Task: estimate the r2SCAN+rVV10 result for BiTl3S3 (P21/m).
Answer: 6s orbital population per Tl atom (occupied states) 1.8, VBM-referenced center of mass of the occupied Tl 6s partial DOS -4.69 eV, 6p orbital population per Tl atom (occupied states) 1.1, 6s orbital population per Bi atom (occupied states) 2.0, VBM-referenced center of mass of the occupied Bi 6s partial DOS -9.96 eV and 6p orbital population per Bi atom (occupied states) 2.1

Task: estimate the r2SCAN meta-GGA result for YIrIn4Ga (P4/mmm).
Answer: average Bader volume per Y atom 16.5 Å³, average Bader volume per Ir atom 24.3 Å³, average Bader volume per In atom 22.4 Å³ and average Bader volume per Ga atom 23.9 Å³

Q: What does r2SCAN meta-GGA give for Ni4CaBaSi2 (P-6m2) (remark: metallic, and in good metals electrons carry most of the heat)?
A: The B/G is 2.51, the longitudinal wave speed cL is 4.93 km s⁻¹, the vt is 2.51 km s⁻¹, the Debye sound velocity vD is 2.82 km s⁻¹, the Debye temperature (ΘD) is 319 K and the minimum lattice thermal conductivity is 0.80 W/(m K).

Task: estimate the r2SCAN meta-GGA result for Ga2RuLa5 (Pbam).
Answer: unscreened Drude plasma energy 2.12 eV, minimum Drude plasma frequency over polarization directions 2.06 eV, lowest plasmon energy 11.76 eV, −ε1/ε2 at 633 nm 0.06, solar absorptance of an opaque sample 42 % and T_vis of a 10 nm film 22 %

Q: What does HSE06 hybrid DFT give for CeLiRbCl6 (P-31c)?
A: The calculated band gap Eg is 3.31 eV.

Task: estimate the r2SCAN+rVV10 result for Ag7Te3Se (Cm).
Answer: ρλ product along the least favorable axis 48.4 ×10⁻¹⁶ Ω m²

Task: estimate the r2SCAN meta-GGA result for Pu5Pb4 (P63/mcm).
Answer: Pu–Pb nearest-neighbor distance 3.22 Å and Pu–Pu nearest-neighbor distance 3.30 Å

Q: What does r2SCAN meta-GGA give for Al2Y6CN (Fm-3m)?
A: The modulus of rigidity (G) is 71.4 GPa, the Young's modulus E is 169 GPa, the Poisson's ratio σ is 0.18, the density ρ is 4.53 g/cm3, the K is 88.7 GPa and the universal anisotropy is 0.01.